First-principles data

| Crystal | Case | Functional | Remark | Result |
|---|---|---|---|---|
| Q³ α-cristobalite SiO₂(101) surface (4.9 SiOH nm⁻²) | band of the bend of OH bonded to Si (mixed with the Si-O stretch of OH bonded to Si; motion of the slab's own bonds; one mode per cell) at the reacting site after the step O-Hf(C5H5)(NMe2)2* → O-HfH(C5H5)(NMe2)* + MeN=CH2 (earlier: HfCp(NMe2)3 binds at O-H and loses NMe2 as HNMe2), 1.6 nm² surface cell | rev-vdW-DF2 | such values missed their lab check in r2SCAN+rVV10; the product may have lower forms | harmonic frequency ω 981 1/cm |
| (0001) surface of β-Si₃N₄ bearing 6.0 NH₂ and 6.0 NH per square nanometer | band of the twist of NH2 bonded to Hf and Si (mixed with the wag of NH2 bonded to Hf and Si; the higher in wavenumber of 2 such; one mode per cell) at the reacting site after the step N-HfCl(NH2)2* + NH3 → N-Hf(NH2)3* + HCl (earlier: HfCl4 binds at N-H and loses Cl as HCl, then NH3 replaces the grafted group's Cl with NH2, releasing HCl (twice)), 1.5 nm² surface cell | rev-vdW-DF2 | such values missed their lab check in r2SCAN+rVV10; the product may have lower forms | harmonic frequency ω 1011 1/cm |
| amorphous InGaZnO₄ surface carrying 6.9 × 10¹⁴ OH/cm² | band of the antisymmetric C-H stretch of CH3 bonded to C (6 modes per cell) at the reacting site after the step O-H* + Si(OEt)4 → O-Si(OEt)3* + EtOH, 1.2 nm² surface cell | PBEsol | such values missed their lab check in r2SCAN+rVV10; one small patch, and a learned potential made the glass; the product may have lower forms | ω_harm (intensity-weighted mean) 3024 1/cm |
| (1̄11) facet of monoclinic HfO₂ hydroxylated to 2.3 terminal and 2.3 bridging OH sites per nm² | band of the Mo-C stretch of C bonded to Mo and O (the higher in wavenumber of 2 such; one mode per cell) at the reacting site after the step Mo(CO)6 → Mo(CO)5* + CO, 1.3 nm² surface cell | PBEsol | such values missed their lab check in r2SCAN+rVV10; the product may have lower forms | harmonic frequency ω 490 1/cm |